orthorhombic Cs2HfO3 (space group Cmcm); G0W0 with the Bethe-Salpeter equation (from r2SCAN); theoretical E_g^opt (G0W0+BSE) 5.37 eV; energy of the lowest-lying direct excitonic state at the G₀W₀+BSE level 5.39 eV; theoretical exciton binding energy included in the optical gap 0.84 eV